formula & space group & system & method & cell volume per atom [Å³/atom] \\
\hline
Nb₂Si₃C₅ & I4̄m2 & -2.4% biaxial strain in the (001) plane & r2SCAN & 11.5 \\
Lu₂Pt₃Pd₃ & Pmmm & - & TM & 16.4 \\
LuCuSSe & C2/m & - & PBEsol & 20.3 \\
La₃In₂Ga & P3̄m1 & +0.8% biaxial strain in the (11-20) plane & r2SCAN & 29.9 \\